Task: estimate the r2SCAN meta-GGA result for a (10-10)-oriented surface of IrCo (P-3m1) (film thickness 4.6 Å).
Answer: DOS within ~0.2 eV of E$_F$ 1.091 states/eV per atom, spin polarization P close to the Fermi level -16.13 % and maximum local spin moment 2.125 Bohr magnetons

Q: What does r2SCAN meta-GGA give for a $\mathrm{Ge_{In}}$ center (site 1 of 2) in Sc$_2$In$_3$AlN$_6$ (P2/m) (1-in-6 replacement)?
A: The ΔE$_{sub}$ is 1.15 eV.

Task: estimate the r2SCAN meta-GGA result for a $\mathrm{Nb_{Mo}}$ center (site 1 of 2) in α-NiMoO$_4$ (1-in-4 replacement).
Answer: net spin magnetisation per cell 7 Bohr magnetons and maximum local spin moment 1.640 Bohr magnetons

Q: What does optB88-vdW give for Pt$_2$PdAl (Fmmm)?
A: The DOS within ~0.4 eV of E$_F$ is 0.554 states/eV per atom.